Calculated properties

compound & case & method & remark & result \\
\hline
adsorbed I atom on the Si-terminated HfSi(210) surface (b < c < a) & - & rev-vdW-DF2 & - & d(I_ads–Hf_surf), shortest 2.77 Å \\
TiI4/hydroxylated m-HfO2(-111), OH density 2.3 nm⁻² terminal and 2.3 nm⁻² bridging & intact molecule, surface coverage 0.76 nm^-2 & r2SCAN+rVV10 & a bond of the surface opens & length of the shortest adsorbate-to-surface I-Hf bond 3.05 Å; length of the shortest adsorbate-to-surface Ti-O bond 1.74 Å; largest Δr(I–Ti) upon adsorption 0.290 Å \\
HfN(100) slab, Hf/N-terminated, with adsorbed atomic I & - & rev-vdW-DF2 & the program warned about an electronic state & d(I_ads–Hf_surf), shortest 2.88 Å \\